Q: What does GGA-PBEsol give for lime (CaO) (-0.8% uniaxial strain along [110])?
A: The lowest optical phonon at the zone centre (negative if imaginary) is 271.3 cm⁻¹, the mean electronic relative permittivity is 3.855 and the long-wavelength refractive index (mean over directions) is 1.963.
Experiment gives unstrained CaO (Fm-3m) an electronic permittivity of 3.28 (square of refractive index, labelled sodium D line). Experiment gives unstrained CaO (lime, cubic, Fm-3m) a refractive index of 1.84 (at 589 nm).

Q: What does GGA-PBEsol give for In5Ga3Sb8 (R3m)?
A: The bulk modulus is 45 GPa.